At the r2SCAN level, interstitial H in diamond-cubic Ge in Fd-3m shows a nearest-neighbour H–Ge distance, charge state +1 of 1.63 Å and a nearest-neighbour H–Ge distance, charge state -1 of 1.64 Å.